Task: estimate the r2SCAN result for orthorhombic Sr$_4$AlSi$_3$ (No. 25).
Answer: mean Bader charge on strontium atoms 1.30 e, mean Bader charge on aluminum atoms -0.27 e and mean Bader charge on silicon atoms -1.64 e

Q: What does r2SCAN+rVV10 give for monoclinic K$_2$Na$_3$TlBr$_6$ (No. 12)?
A: The mean Bader charge on potassium atoms is 0.83 e, the mean Bader charge on sodium atoms is 0.88 e, the mean Bader charge on thallium atoms is 0.65 e and the mean Bader charge on bromine atoms is -0.82 e.

Task: estimate the r2SCAN result for Sc2InSn3 (I41/amd).
Answer: mean Bader charge on scandium atoms 1.42 e, mean Bader charge on indium atoms -0.18 e and mean Bader charge on tin atoms -0.88 e

Q: What does r2SCAN+rVV10 give for triclinic C$_{16}$H$_{22}$N$_8$NiO$_{10}$ (No. 2)?
A: The mean Bader charge on nickel atoms is 1.37 e, the mean Bader charge on carbon atoms is 0.38 e, the mean Bader charge on oxygen atoms is -1.27 e, the mean Bader charge on nitrogen atoms is -0.46 e and the mean Bader charge on hydrogen atoms is 0.41 e.

Q: What does r2SCAN+U+rVV10 give for CaAgCoCl5 (C2/c)?
A: The mean Bader charge on silver atoms is 0.65 e, the mean Bader charge on calcium atoms is 1.61 e, the mean Bader charge on cobalt atoms is 1.23 e and the mean Bader charge on chlorine atoms is -0.70 e.

Q: What does r2SCAN give for Ca6Cu2Si7 (C2/m)?
A: The mean Bader charge on calcium atoms is 1.35 e, the mean Bader charge on copper atoms is -0.42 e and the mean Bader charge on silicon atoms is -1.03 e.

Q: What does r2SCAN give for SrLa4Mg5 (P4/mmm)?
A: The mean Bader charge on strontium atoms is 1.13 e, the mean Bader charge on lanthanum atoms is 0.64 e and the mean Bader charge on magnesium atoms is -0.74 e.

Task: estimate the r2SCAN result for La3Ag4P4O2 (I4/mmm).
Answer: mean Bader charge on lanthanum atoms 1.90 e, mean Bader charge on silver atoms 0.06 e, mean Bader charge on phosphorus atoms -0.81 e and mean Bader charge on oxygen atoms -1.35 e

Q: What does r2SCAN give for cubic TiRhPtCu (No. 216)?
A: The mean Bader charge on titanium atoms is 1.61 e, the mean Bader charge on rhodium atoms is -0.62 e, the mean Bader charge on platinum atoms is -1.13 e and the mean Bader charge on copper atoms is 0.14 e.

Task: estimate the r2SCAN result for Bi4Ti3O12 (Aea2).
Answer: mean Bader charge on bismuth atoms 2.00 e, mean Bader charge on titanium atoms 2.31 e and mean Bader charge on oxygen atoms -1.24 e

Q: What does r2SCAN give for orthorhombic PbHfO$_3$ (No. 55)?
A: The mean Bader charge on lead atoms is 1.38 e, the mean Bader charge on hafnium atoms is 2.71 e and the mean Bader charge on oxygen atoms is -1.36 e.

Task: estimate the r2SCAN result for NiCr3S6 (R-3).
Answer: mean Bader charge on nickel atoms 0.84 e, mean Bader charge on chromium atoms 1.40 e and mean Bader charge on sulfur atoms -0.84 e

Task: estimate the r2SCAN result for Ca3La2Ag4 (P-3m1).
Answer: mean Bader charge on calcium atoms 1.25 e, mean Bader charge on lanthanum atoms 1.12 e and mean Bader charge on silver atoms -1.50 e

Task: estimate the r2SCAN result for Na2Ti(PO4)2 (P-3).
Answer: mean Bader charge on sodium atoms 0.91 e, mean Bader charge on titanium atoms 2.46 e, mean Bader charge on phosphorus atoms 3.88 e and mean Bader charge on oxygen atoms -1.50 e

Task: estimate the r2SCAN result for gamma′-TaCo$_3$.
Answer: mean Bader charge on tantalum atoms 1.26 e and mean Bader charge on cobalt atoms -0.42 e

Task: estimate the r2SCAN+rVV10 result for orthorhombic Rb$_2$UOS$_3$ (No. 71).
Answer: mean Bader charge on rubidium atoms 0.82 e, mean Bader charge on uranium atoms 2.46 e, mean Bader charge on oxygen atoms -1.08 e and mean Bader charge on sulfur atoms -1.00 e

Task: estimate the r2SCAN+U result for rhombohedral CsK2UF6 (R3, no. 146).
Answer: mean Bader charge on cesium atoms 0.92 e, mean Bader charge on potassium atoms 0.89 e, mean Bader charge on uranium atoms 2.33 e and mean Bader charge on fluorine atoms -0.84 e

Task: estimate the r2SCAN result for monoclinic CsGd(NH$_2$)$_4$ (No. 9).
Answer: mean Bader charge on cesium atoms 0.84 e, mean Bader charge on gadolinium atoms 2.14 e, mean Bader charge on nitrogen atoms -1.37 e and mean Bader charge on hydrogen atoms 0.31 e

Task: estimate the r2SCAN+rVV10 result for monoclinic InSI (No. 14).
Answer: mean Bader charge on indium atoms 1.31 e, mean Bader charge on sulfur atoms -0.88 e and mean Bader charge on iodine atoms -0.43 e

Task: estimate the r2SCAN result for Ca8Ag2Sn (C2/m).
Answer: mean Bader charge on calcium atoms 1.11 e, mean Bader charge on silver atoms -3.03 e and mean Bader charge on tin atoms -2.86 e

Task: estimate the r2SCAN result for orthorhombic Mg$_8$In$_3$Ga$_2$ (No. 65).
Answer: mean Bader charge on magnesium atoms 1.45 e, mean Bader charge on indium atoms -1.74 e and mean Bader charge on gallium atoms -3.17 e

Q: What does r2SCAN+rVV10 give for Li2In2Te3Se (C2)?
A: The mean Bader charge on lithium atoms is 0.88 e, the mean Bader charge on indium atoms is 0.93 e, the mean Bader charge on tellurium atoms is -0.85 e and the mean Bader charge on selenium atoms is -1.06 e.

Q: What does r2SCAN give for rhombohedral ordered Mg$_{0.5}$Zn$_{0.5}$Au$_2$Al (No. 166)?
A: The mean Bader charge on magnesium atoms is 1.65 e, the mean Bader charge on gold atoms is -1.43 e, the mean Bader charge on zinc atoms is 0.64 e and the mean Bader charge on aluminum atoms is 1.71 e.

Q: What does r2SCAN give for MnIr3Al4 (Pmmm)?
A: The mean Bader charge on manganese atoms is -0.50 e, the mean Bader charge on iridium atoms is -2.62 e and the mean Bader charge on aluminum atoms is 2.09 e.

Task: estimate the r2SCAN result for tetragonal Sc$_2$SnO$_2$ (No. 139).
Answer: mean Bader charge on scandium atoms 1.93 e, mean Bader charge on tin atoms -1.14 e and mean Bader charge on oxygen atoms -1.36 e

Q: What does r2SCAN+rVV10 give for triclinic C$_{16}$H$_9$MnO$_6$ (No. 2)?
A: The mean Bader charge on manganese atoms is 1.04 e, the mean Bader charge on hydrogen atoms is 0.17 e, the mean Bader charge on carbon atoms is 0.29 e and the mean Bader charge on oxygen atoms is -1.22 e.

Q: What does r2SCAN give for Fe5Zn4 (I4/mmm)?
A: The mean Bader charge on iron atoms is 0.06 e and the mean Bader charge on zinc atoms is -0.08 e.

Task: estimate the r2SCAN result for cubic Cs$_2$Mg$_2$W$_3$O$_{12}$ (No. 198).
Answer: mean Bader charge on cesium atoms 0.89 e, mean Bader charge on magnesium atoms 1.79 e, mean Bader charge on tungsten atoms 2.93 e and mean Bader charge on oxygen atoms -1.18 e

Task: estimate the r2SCAN result for tetragonal Mn$_2$Ir$_5$GaB$_2$ (No. 127).
Answer: mean Bader charge on manganese atoms 1.08 e, mean Bader charge on iridium atoms -0.66 e, mean Bader charge on gallium atoms 0.72 e and mean Bader charge on boron atoms 0.21 e

Q: What does r2SCAN give for monoclinic Ba$_2$Pt$_6$ZnSn (No. 12)?
A: The mean Bader charge on barium atoms is 1.38 e, the mean Bader charge on platinum atoms is -0.66 e, the mean Bader charge on zinc atoms is 0.45 e and the mean Bader charge on tin atoms is 0.76 e.

Task: estimate the r2SCAN+rVV10 result for tetragonal CsGeIBr$_2$ (No. 123).
Answer: mean Bader charge on cesium atoms 0.85 e, mean Bader charge on germanium atoms 0.91 e, mean Bader charge on iodine atoms -0.52 e and mean Bader charge on bromine atoms -0.62 e

Q: What does r2SCAN give for tetragonal CoNiZn$_6$ (No. 139)?
A: The mean Bader charge on cobalt atoms is -0.07 e, the mean Bader charge on nickel atoms is -0.33 e and the mean Bader charge on zinc atoms is 0.07 e.